With DFT-r2SCAN, we obtain for the (111) face of IrInSn [F-43m, No. 216] an adsorption energy of CH3 calculated with this run's functional of 0.72 eV.